* InNaTe₂ (space group I4/mcm): r2SCANh formation energy -0.78 eV per atom
* KIO (space group Cmcm): r2SCAN+rVV10 formation energy -1.08 eV per atom
* SnCs₂I₂Br₄ (space group I4/mmm): r2SCAN+rVV10 formation energy -1.32 eV per atom
* FeNi₂LiO₄ (space group P4/mmm): r2SCAN+U formation energy -1.53 eV per atom